Computed values

ωB97M-V//ωB97X-D3(BJ) gives gaseous Sr(allyl)2 (name: bis(allyl)strontium) a C 2p component of the MO emptied upon vertical ionization of 93 %, a vacated-MO fraction outside the free atoms' occupied AO shells (vertical ionization) of 5 % and a root-mean-square orbital radius r_rms of the electron removed by vertical ionization of 1.8 angstrom.
ωB97M-V//ωB97X-D3(BJ) predicts that gaseous Zn(allyl)2 (name: bis(allyl)zinc) has a C 2p component of the MO emptied upon vertical ionization of 92 % and a root-mean-square orbital radius r_rms of the electron removed by vertical ionization of 2.8 angstrom.
ωB97M-V//ωB97X-D3(BJ) predicts that gaseous SiMe2F2 (name: difluorodimethylsilane) has a C 2p component of the MO emptied upon vertical ionization of 65 %, a F 2p component of the MO emptied upon vertical ionization of 13 %, a Si 3p component of the MO emptied upon vertical ionization of 9 %, a H 1s component of the MO emptied upon vertical ionization of 6 %, a vacated-MO fraction outside the free atoms' occupied AO shells (vertical ionization) of 4 % and a root-mean-square orbital radius r_rms of the electron removed by vertical ionization of 1.8 angstrom.
ωB97M-V//ωB97X-D3(BJ) gives gaseous Ga(tBu)3 (name: tris(tert-butyl)gallium) a C 2p component of the MO emptied upon vertical ionization of 62 %, a H 1s component of the MO emptied upon vertical ionization of 17 %, a Ga 4p component of the MO emptied upon vertical ionization of 16 % and a root-mean-square orbital radius r_rms of the electron removed by vertical ionization of 2.4 angstrom.
ωB97M-V//ωB97X-D3(BJ) predicts that gaseous SnMeF3 (name: trifluoro(methyl)tin) has a C 2p component of the MO emptied upon vertical ionization of 47 %, a F 2p component of the MO emptied upon vertical ionization of 36 %, a Sn 5p component of the MO emptied upon vertical ionization of 4 %, a Sn 5s component of the MO emptied upon vertical ionization of 4 % and a root-mean-square orbital radius r_rms of the electron removed by vertical ionization of 1.9 angstrom.
ωB97M-V//ωB97X-D3(BJ) gives gaseous In(CH2Ph)Cl2 (name: (benzyl)dichloroindium) a C 2p component of the MO emptied upon vertical ionization of 85 %, a Cl 3p component of the MO emptied upon vertical ionization of 5 %, an In 5s component of the MO emptied upon vertical ionization of 4 % and a root-mean-square orbital radius r_rms of the electron removed by vertical ionization of 2.4 angstrom.
ωB97M-V//ωB97X-D3(BJ) gives gaseous AlMe(hfac) (name: (hexafluoroacetylacetonato)(methyl)aluminium) a C 2p component of the MO emptied upon vertical ionization of 69 %, an O 2p component of the MO emptied upon vertical ionization of 21 %, a F 2p component of the MO emptied upon vertical ionization of 5 %, a vacated-MO fraction outside the free atoms' occupied AO shells (vertical ionization) of 4 % and a root-mean-square orbital radius r_rms of the electron removed by vertical ionization of 1.9 angstrom.
ωB97M-V//ωB97X-D3(BJ) predicts that gaseous 1,4-C6H4F2 (name: 1,4-difluorobenzene) has a C 2p component of the MO emptied upon vertical ionization of 81 %, a F 2p component of the MO emptied upon vertical ionization of 16 % and a root-mean-square orbital radius r_rms of the electron removed by vertical ionization of 1.9 angstrom.
ωB97M-V//ωB97X-D3(BJ) gives gaseous CH3CO (name: acetyl radical) a C 2p component of the MO emptied upon vertical ionization of 46 %, an O 2p component of the MO emptied upon vertical ionization of 30 %, a C 2s component of the MO emptied upon vertical ionization of 14 %, a H 1s component of the MO emptied upon vertical ionization of 5 %, a vacated-MO fraction outside the free atoms' occupied AO shells (vertical ionization) of 5 % and a root-mean-square orbital radius r_rms of the electron removed by vertical ionization of 1.4 angstrom.
ωB97M-V//ωB97X-D3(BJ) predicts that gaseous ZnEt2(NCMe) (name: (acetonitrile)diethylzinc) has a C 2p component of the MO emptied upon vertical ionization of 79 %, a H 1s component of the MO emptied upon vertical ionization of 10 %, a C 2s component of the MO emptied upon vertical ionization of 6 %, a vacated-MO fraction outside the free atoms' occupied AO shells (vertical ionization) of 4 % and a root-mean-square orbital radius r_rms of the electron removed by vertical ionization of 2.3 angstrom.
ωB97M-V//ωB97X-D3(BJ) gives gaseous Zn(allyl)Me (name: (allyl)(methyl)zinc) a C 2p component of the MO emptied upon vertical ionization of 90 % and a root-mean-square orbital radius r_rms of the electron removed by vertical ionization of 2.1 angstrom.
ωB97M-V//ωB97X-D3(BJ) predicts that gaseous BMe2(OCH2CF3) (name: dimethyl(2,2,2-trifluoroethoxy)borane) has a C 2p component of the MO emptied upon vertical ionization of 51 %, an O 2p component of the MO emptied upon vertical ionization of 22 %, a B 2p component of the MO emptied upon vertical ionization of 10 %, a H 1s component of the MO emptied upon vertical ionization of 8 % and a root-mean-square orbital radius r_rms of the electron removed by vertical ionization of 1.8 angstrom.
ωB97M-V//ωB97X-D3(BJ) predicts that gaseous HfH(vinyl)3 (name: hydridotrivinylhafnium) has a C 2p component of the MO emptied upon vertical ionization of 55 %, a Hf 5d component of the MO emptied upon vertical ionization of 23 %, a H 1s component of the MO emptied upon vertical ionization of 12 %, a C 2s component of the MO emptied upon vertical ionization of 6 % and a root-mean-square orbital radius r_rms of the electron removed by vertical ionization of 2.1 angstrom.
ωB97M-V//ωB97X-D3(BJ) gives gaseous 2-C4F6 (name: hexafluoro-2-butyne) a C 2p component of the MO emptied upon vertical ionization of 84 %, a F 2p component of the MO emptied upon vertical ionization of 10 %, a vacated-MO fraction outside the free atoms' occupied AO shells (vertical ionization) of 6 % and a root-mean-square orbital radius r_rms of the electron removed by vertical ionization of 1.4 angstrom.
ωB97M-V//ωB97X-D3(BJ) predicts that gaseous AuMe(PH3) (name: methyl(phosphine)gold) has a C 2p component of the MO emptied upon vertical ionization of 52 %, an Au 6s component of the MO emptied upon vertical ionization of 28 %, an Au 5d component of the MO emptied upon vertical ionization of 11 % and a root-mean-square orbital radius r_rms of the electron removed by vertical ionization of 1.7 angstrom.
ωB97M-V//ωB97X-D3(BJ) gives gaseous AsH2Ph (name: phenylarsine) a C 2p component of the MO emptied upon vertical ionization of 93 %, a H 1s component of the MO emptied upon vertical ionization of 4 % and a root-mean-square orbital radius r_rms of the electron removed by vertical ionization of 1.9 angstrom.
ωB97M-V//ωB97X-D3(BJ) predicts that gaseous Y(vinyl)Cl2 (name: dichloro(vinyl)yttrium) has a C 2p component of the MO emptied upon vertical ionization of 62 %, a H 1s component of the MO emptied upon vertical ionization of 10 %, an Y 4d component of the MO emptied upon vertical ionization of 9 %, a C 2s component of the MO emptied upon vertical ionization of 8 %, a Cl 3p component of the MO emptied upon vertical ionization of 5 % and a vacated-MO fraction outside the free atoms' occupied AO shells (vertical ionization) of 5 %.
ωB97M-V//ωB97X-D3(BJ) gives gaseous SiCpCl3 (name: trichloro(cyclopentadienyl)silane) a C 2p component of the MO emptied upon vertical ionization of 97 % and a root-mean-square orbital radius r_rms of the electron removed by vertical ionization of 1.7 angstrom.
ωB97M-V//ωB97X-D3(BJ) gives gaseous In(acac)3 (name: tris(acetylacetonato)indium) a C 2p component of the MO emptied upon vertical ionization of 61 %, an O 2p component of the MO emptied upon vertical ionization of 34 % and a root-mean-square orbital radius r_rms of the electron removed by vertical ionization of 1.7 angstrom.
ωB97M-V//ωB97X-D3(BJ) predicts that gaseous RhCp(CO)(CNMe) (name: carbonyl(cyclopentadienyl)(methyl isocyanide)rhodium) has a C 2p component of the MO emptied upon vertical ionization of 52 %, a Rh 4d component of the MO emptied upon vertical ionization of 35 %, a N 2p component of the MO emptied upon vertical ionization of 5 %, an O 2p component of the MO emptied upon vertical ionization of 5 % and a root-mean-square orbital radius r_rms of the electron removed by vertical ionization of 2.1 angstrom.
ωB97M-V//ωB97X-D3(BJ) gives gaseous Ge(CH2SiMe3)Cl3 (name: trichloro(trimethylsilylmethyl)germane) a C 2p component of the MO emptied upon vertical ionization of 57 %, a Cl 3p component of the MO emptied upon vertical ionization of 22 %, a Si 3p component of the MO emptied upon vertical ionization of 10 %, a H 1s component of the MO emptied upon vertical ionization of 5 % and a root-mean-square orbital radius r_rms of the electron removed by vertical ionization of 2.6 angstrom.
ωB97M-V//ωB97X-D3(BJ) gives gaseous MgCp(NCO) (name: (cyclopentadienyl)(isocyanato)magnesium) a C 2p component of the MO emptied upon vertical ionization of 94 % and a root-mean-square orbital radius r_rms of the electron removed by vertical ionization of 1.9 angstrom.
ωB97M-V//ωB97X-D3(BJ) predicts that gaseous Si(tBu)Cl3 (name: (tert-butyl)trichlorosilane) has a C 2p component of the MO emptied upon vertical ionization of 48 %, a Cl 3p component of the MO emptied upon vertical ionization of 24 %, a H 1s component of the MO emptied upon vertical ionization of 16 %, a Si 3p component of the MO emptied upon vertical ionization of 6 % and a root-mean-square orbital radius r_rms of the electron removed by vertical ionization of 2.1 angstrom.
ωB97M-V//ωB97X-D3(BJ) gives gaseous ScHEt2 (name: diethylhydridoscandium) a C 2p component of the MO emptied upon vertical ionization of 66 %, a Sc 3d component of the MO emptied upon vertical ionization of 17 %, a H 1s component of the MO emptied upon vertical ionization of 7 %, a C 2s component of the MO emptied upon vertical ionization of 4 %, a vacated-MO fraction outside the free atoms' occupied AO shells (vertical ionization) of 5 % and a root-mean-square orbital radius r_rms of the electron removed by vertical ionization of 2.0 angstrom.
ωB97M-V//ωB97X-D3(BJ) gives gaseous CH2C≡CH (name: propargyl radical) a C 2p component of the MO emptied upon vertical ionization of 99 % and a root-mean-square orbital radius r_rms of the electron removed by vertical ionization of 1.7 angstrom.
ωB97M-V//ωB97X-D3(BJ) predicts that gaseous GeEt2Cl2 (name: dichlorodiethylgermane) has a C 2p component of the MO emptied upon vertical ionization of 53 %, a Cl 3p component of the MO emptied upon vertical ionization of 25 %, a H 1s component of the MO emptied upon vertical ionization of 10 %, a Ge 4p component of the MO emptied upon vertical ionization of 9 % and a root-mean-square orbital radius r_rms of the electron removed by vertical ionization of 2.3 angstrom.
ωB97M-V//ωB97X-D3(BJ) predicts that gaseous ZnMe(OSiMe3) (name: methyl(trimethylsiloxo)zinc) has a C 2p component of the MO emptied upon vertical ionization of 43 %, an O 2p component of the MO emptied upon vertical ionization of 41 %, a H 1s component of the MO emptied upon vertical ionization of 4 % and a root-mean-square orbital radius r_rms of the electron removed by vertical ionization of 1.9 angstrom.
ωB97M-V//ωB97X-D3(BJ) predicts that gaseous NbEtF4 (name: ethyltetrafluoroniobium) has a C 2p component of the MO emptied upon vertical ionization of 54 %, a Nb 4d component of the MO emptied upon vertical ionization of 21 %, a H 1s component of the MO emptied upon vertical ionization of 12 %, a F 2p component of the MO emptied upon vertical ionization of 8 % and a root-mean-square orbital radius r_rms of the electron removed by vertical ionization of 1.7 angstrom.
ωB97M-V//ωB97X-D3(BJ) gives gaseous B(allyl)Me2 (name: (allyl)dimethylborane) a C 2p component of the MO emptied upon vertical ionization of 87 %, a H 1s component of the MO emptied upon vertical ionization of 5 %, a B 2p component of the MO emptied upon vertical ionization of 4 % and a root-mean-square orbital radius r_rms of the electron removed by vertical ionization of 1.8 angstrom.
ωB97M-V//ωB97X-D3(BJ) gives gaseous Si(tBu)F3 (name: (tert-butyl)trifluorosilane) a C 2p component of the MO emptied upon vertical ionization of 54 %, a H 1s component of the MO emptied upon vertical ionization of 21 %, a F 2p component of the MO emptied upon vertical ionization of 10 %, a Si 3s component of the MO emptied upon vertical ionization of 7 %, a Si 3p component of the MO emptied upon vertical ionization of 5 % and a root-mean-square orbital radius r_rms of the electron removed by vertical ionization of 1.8 angstrom.
ωB97M-V//ωB97X-D3(BJ) gives gaseous ZnMe(SiH3) (name: methyl(silyl)zinc) a C 2p component of the MO emptied upon vertical ionization of 39 %, a Si 3p component of the MO emptied upon vertical ionization of 39 %, a H 1s component of the MO emptied upon vertical ionization of 5 %, a Si 3s component of the MO emptied upon vertical ionization of 5 %, a vacated-MO fraction outside the free atoms' occupied AO shells (vertical ionization) of 8 % and a root-mean-square orbital radius r_rms of the electron removed by vertical ionization of 2.2 angstrom.
ωB97M-V//ωB97X-D3(BJ) predicts that gaseous C(OH)2 (name: dihydroxocarbon) has a C 2p component of the MO emptied upon vertical ionization of 37 %, a C 2s component of the MO emptied upon vertical ionization of 31 %, an O 2p component of the MO emptied upon vertical ionization of 25 %, a vacated-MO fraction outside the free atoms' occupied AO shells (vertical ionization) of 6 % and a root-mean-square orbital radius r_rms of the electron removed by vertical ionization of 1.3 angstrom.